First-principles data

HSE06 hybrid DFT gives CaNdGa3O7 in P21 a crystal density of 5.11 g/cc and an energy above the convex hull of competing phases of 10 meV per atom.
r2SCAN meta-GGA predicts that a (010)-oriented MgGa2SiN4 surface in Pmn21 has a γ_surf of 1.88 J/m^2.
r2SCAN+rVV10 predicts that Cu3VO4 in I-42m has a V/N of 11.3 A^3/atom.
r2SCAN meta-GGA gives Ti9Si5Te2 in P42/mcm a net magnetization of 0.00 μB per atom.
HSE06 hybrid DFT gives GaReO4 in C2/m a calculated min. direct gap of 1.13 eV, a crystal density of 8.60 g/cc and an energy above the convex hull of competing phases of 30 meV per atom.
r2SCAN+rVV10 gives a (0001)-oriented ordered CaHg2.5Cd2.5O6HCl surface in R3m an ionization potential (semilocal DFT) of 8.06 eV and an electron affinity χ from a semilocal functional of 6.53 eV.
r2SCAN meta-GGA gives WIr6 in P63/m a net magnetization of 0.00 μB per atom.
r2SCAN meta-GGA predicts that the (110) surface of Pt3Si in Pnma has a γ_surf of 1.62 J/m^2.
HSE06 hybrid DFT gives LiAgGa2O4 in Pc a net magnetization of 0.00 μB per atom.
r2SCAN meta-GGA predicts that Ge23WN32 in R-3m has a maximum local moment m_max of 0.85 μB, a saturation magnetization of 0.00 T and an energy change from FM to the most stable non-FM ordering of -2 meV per magnetic atom.
r2SCAN meta-GGA gives ThCu2In in Fm-3m a bulk modulus K of 103 GPa.
r2SCAN meta-GGA predicts that a (001)-oriented Sr16Bi8Sc7RhO48 surface in P-1 (remark: may be polar) has a γ_surf of 1.19 J/m^2.
r2SCAN+rVV10 predicts that Mg10Al3O4(NH)2(CN2)8F in R3m has a V/N of 10.4 A^3/atom.
an optimally tuned hybrid with spin-orbit coupling gives GaAlN2 in Pna21 a calculated band-gap energy of 5.04 eV.
r2SCAN+U predicts that Mg4FeO5 in I4/m has a crystal density of 4.07 g/cc and an energy above the convex hull of competing phases of 8 meV per atom.
r2SCAN0 gives Ba7Ca16BeBr48 in Cm a ΔEf of -2.39 eV atom⁻¹.
r2SCAN meta-GGA predicts that a (001)-oriented NiCu16ZnGe6 surface in Pm (remark: on the NiCuZnGe3 side of (001), next to Cu and Ni) has an adsorption energy ΔE_ads of H2 dissociated into neighboring fragments, calculated with r2SCAN of -0.90 eV.
r2SCAN meta-GGA predicts that Rb6Al3H4F11 in P4/mmm has a shear modulus G of 17 GPa and an E of 42 GPa.
HSE06 hybrid DFT gives Ag3In2(PO4)3 in Ia-3d a V/N of 12.1 A^3/atom.
r2SCAN meta-GGA gives a (001)-oriented Zr2Cu3 surface in I4/mmm a γ_surf of 2.03 J/m^2.
r2SCAN meta-GGA gives CsTaWO6 in P4122 a crystal density of 7.03 g/cc, an energy above the convex hull of competing phases of -40 meV per atom and an energy of cohesion of 6.47 eV atom⁻¹.
r2SCAN meta-GGA predicts that Fe9Co17Al6 in Fm-3m has a maximum local moment m_max of 3.06 μB, a saturation magnetization of 1.63 T, a magnitude of the spin polarisation P at the Fermi energy of 91 % and an energy change from FM to the most stable non-FM ordering of 75 meV per magnetic atom.
r2SCAN meta-GGA gives Ca4YNi8Si2 in I41/a a calculated band-gap energy of 0.00 eV.
HSEsol predicts that MgZnTe2 in P-4m2 has a calculated band-gap energy of 2.47 eV.
HSE06 hybrid DFT predicts that Ta2Co2GaAs in I-42d has a calculated min. direct gap of 1.37 eV.
r2SCAN meta-GGA predicts that RbLaZr7O16 in R3 has a ΔEf of -3.63 eV atom⁻¹.
r2SCAN+rVV10 gives Ba2Y2Bi3 in R-3m a ΔEf of -0.98 eV atom⁻¹.
r2SCAN meta-GGA gives TlBi7V8O32 in P2 a V/N of 13.2 A^3/atom.
r2SCAN meta-GGA gives K2Si2O5 in P21/c a bulk modulus K of 42 GPa.
r2SCAN meta-GGA gives Sr3Ca3RhPd2 in Pnma a shear modulus G of 15 GPa and an E of 40 GPa.
HSE06 hybrid DFT gives Pt15MoS16 in C2/m a calculated band-gap energy of 0.97 eV.
r2SCAN+rVV10 predicts that interstitial Ag in Mg2SnTe4 in I-4 has a relaxation volume of one Ag interstitial of 29.9 Å³ and a difference in total cell magnetic moment (with minus without one interstitial Ag atom) of 0.00 μB.